Computed values

## LiNaSO₄ (Cc, #9)
DFT-HSE06 results
magnetic moment: 0.00 μB per atom

## Cu₃Rb₃As₂ (R3̄m, #166)
DFT-HSE06 results
magnetic moment: 0.00 μB per atom

## MoB₂O₆ (I4₁, #80)
DFT-PBE results
magnetic moment: 0.00 μB per atom

## CoMnF5 (C2/c)
r²SCAN+U results
magnetic moment: 0.14 μB per atom

## AgMnSe2 (I-42d)
r²SCAN+rVV10 results
magnetic moment: 1.00 μB per atom

## BiSrO₂Br (Cmcm, #63)
DFT-PBE results
magnetic moment: 0.00 μB per atom

## Sc₄BiO₄Br (Imma, #74)
DFT-r2SCAN results
magnetic moment: 0.00 μB per atom

## VOF₂·H₂O (Pc, #7)
r²SCAN+rVV10 results
magnetic moment: 0.00 μB per atom

## Mn7O6Br2 (P-4m2)
r²SCAN+U results
remark: the magnetic order is undecided
magnetic moment: 0.33 μB per atom

## Zr2CCl2 (P-3m1)
r²SCAN+rVV10 results
magnetic moment: 0.00 μB per atom

## ZnLiSbO₄ (C2/m, #12)
DFT-r2SCAN results
magnetic moment: 0.00 μB per atom

## TaF₅ (I4/m, #87)
r²SCAN+rVV10 results
magnetic moment: 0.00 μB per atom

## Cs2TlFeF6 (Fm-3m)
r²SCAN+U results
magnetic moment: 0.00 μB per atom

## CoSbOF₅ (P2/c, #13)
r²SCAN+U results
magnetic moment: 0.00 μB per atom

## NbTaSe₄ (P6̄m2, #187)
r²SCAN+rVV10 results
magnetic moment: 0.28 μB per atom

## UO₃ (P6₃/mmc, #194)
r²SCAN+rVV10 results
magnetic moment: 0.00 μB per atom

## Ca3BeON2 (P4/mmm)
DFT-r2SCAN results
magnetic moment: 0.00 μB per atom

## KNaSn4As4 (P-6m2)
DFT-r2SCAN results
magnetic moment: 0.00 μB per atom

## ReV₂TaB₈ (P6/mmm, #191)
DFT-r2SCAN results
magnetic moment: 0.00 μB per atom

## Sc₂YSi₂ (Pmc2₁, #26)
DFT-r2SCAN results
remark: the magnetic order is undecided
magnetic moment: 0.12 μB per atom

## SnCsBSe₃ (P1̄, #2)
DFT-r2SCAN results
magnetic moment: 0.00 μB per atom

## Ag₃TlTe₂ (P1̄, #2)
r²SCAN+rVV10 results
magnetic moment: 0.00 μB per atom

## NiTi₂ (I4/mcm, #140)
DFT-PBE results
magnetic moment: 0.00 μB per atom

## K2CuRhBr6 (Fm-3m)
r²SCAN+rVV10 results
magnetic moment: 0.00 μB per atom

## RhCr (P4/mmm, #123)
DFT-r2SCAN results
magnetic moment: 0.00 μB per atom

## WCrO₄ (C2/m, #12)
DFT-PBE results
magnetic moment: 0.00 μB per atom

## Ba₃P₂Se₈ (C2, #5)
DFT-r2SCAN results
magnetic moment: 0.00 μB per atom

## Ni₅Mg₂LiB (I4mm, #107)
DFT-r2SCAN results
magnetic moment: 0.00 μB per atom

## SrCu2Si2 (I4/mmm)
DFT-r2SCAN results
magnetic moment: 0.00 μB per atom

## GaBeLu (P6₃/mmc, #194)
DFT-r2SCAN results
magnetic moment: 0.00 μB per atom

## V₂MgH₆ (I4/mmm, #139)
DFT-r2SCAN results
magnetic moment: 0.00 μB per atom

## BeY₂B₂O₇ (P4̄2₁m, #113)
DFT-HSE06 results
magnetic moment: 0.00 μB per atom